{"compound": "In3Al2N5", "space_group": "#166", "measured": "Al0.40In0.60N (alloy, P63mc): optical gap = 2.3 eV (film, 298 K, apparent gap, high residual carrier concentration, optical transmittance)", "method": "r2SCAN+D3(BJ)", "theoretical smallest direct gap [eV]": 1.957}
{"compound": "C6H4ClNO2", "space_group": "#2", "method": "HSE06+D3", "theoretical band gap [eV]": 4.54}